First-principles data

With ωB97X-D3(BJ), we obtain for the gas-phase reaction MoH2Cp2 + cyclo[OSiH2OSiH2OSiH2] → MoH(OSiH2OSiH2OSiH3)Cp2 (second reactant: a molecular model of a siloxane ring of three Si; surface modeled: silica) a Δ_rS(298 K, 1 bar) of -155.3 J/(mol K) and a change in zero-point energy on reaction of 3.7 kJ/mol. With r2SCAN meta-GGA, we obtain for slip by 1/2[11̄0] on the (111) plane in Ge (Fd3̄m, No. 227) (cut through the narrowly spaced double layer, i.e. the glide set) (remark: not checked against measurements) an unstable stacking energy, atoms relaxed only perpendicular to the fault plane of 3643 mJ/m², a position of the unstable stacking fault as a fraction of the slip vector (normal relaxation only) of 0.5 and a peak restoring shear stress from the GSFE curve, normal-only relaxation of 38.33 GPa. With RPBE on rescaled rev-vdW-DF2 geometries, we obtain for the B_Rh defect 2.3 Å beneath the Al/Rh-terminated (110) surface of RhAl (structural relaxation displaces boron from the site) (remark: the same calculation in rev-vdW-DF2 missed its lab check on pure metals) a B-on-Rh defect formation energy E_f (chemical potentials: gas-phase BH₃ − 3/2 H₂ for B, elemental solid for Rh) of 2.56 eV and a segregation energy ΔE_seg referenced to a like site 4.3 Å beneath the surface (negative values favour this site) of -1.07 eV. Calculations on the gas-phase ion-pair formation e⁻ + Mo(O)H → MoO⁺ + H⁻ + e⁻ with r2SCAN-D4//ωB97X-D3(BJ) (remark: not checked against measurements; a ground state's spin is unsure) yield a thermodynamic threshold (T = 0 K) of 9.88 eV. With BEEF-vdW on rev-vdW-DF2 geometries, we obtain for an ordered monolayer of the amine C10H6F17N (R-NH2 → RNH2*, R = 1H,1H,2H,2H-perfluorodecyl) on bare W(110) (remark: not checked against measurements; a small difference, which magnifies errors) a ΔE_rxn per additional molecule for a coverage change from 2.36 to 2.83 nm⁻² (exothermic if negative) of -2.5 eV and a ΔE_rxn per additional molecule for a coverage change from 2.83 to 3.54 nm⁻² (exothermic if negative) of -1.8 eV. Calculations on the reaction SiCl2(g) → SiCl2* (addition to dangling bonds; the Si atom bridges the two sites) at the two atoms of one dimer (bare Ge and bare Ge) on unpassivated, adsorbate-free Si(001) surface, 2×1 (surface supercell of 2.36 nm²) with r2SCAN+rVV10 yield a bond length d_Si–Ge in the reaction product (shorter of two new bonds) of 2.35 Å and a product Si–Ge distance for the longer of the two bonds formed in the reaction of 2.35 Å. Calculations on iron on a titanium site at an I2-type (0001) stacking fault in Ti (P6₃/mmc, No. 194) with PBEsol on r2SCAN geometries (remark: not checked against measurements) yield a ΔE_seg (site adjacent to the fault plane, nearest position, negative = segregation favored) of -0.132 eV. With r2SCAN meta-GGA, we obtain for interstitial O₂ in amorphous In-Zn-O (In:Zn = 1:5) (at a site beside a void where it rests at charge 0 as a triplet O2 molecule, with O bonded to In at 2.62 Å, and O bonded to Zn at 2.44 Å) (remark: a learned potential made the glass; not checked against measurements, and a related check on crystals missed; one site in one model; includes a lasting rearrangement of the glass) a (0/-2) thermodynamic transition level below the conduction band edge of 0.73 eV, a (0/-1) thermodynamic transition level below the conduction band edge of 1.15 eV and a (-1/-2) thermodynamic transition level below the conduction band edge of 0.30 eV.